Formula & Symmetry & System & Functional & Median free path (heat carriers) [nm] & Median speed (heat carriers) [km/s] & Median lifetime (heat carriers) [ps] \\
\hline
NbFeO4 & C2/m, No. 12 & calculated at 300 K & r2SCAN+U & 49 & 3.3 & 11 \\
Cr8Fe3MgO16 & P-4m2, No. 115 & calculated at 600 K & r2SCAN+U & 67 & 3.9 & 16 \\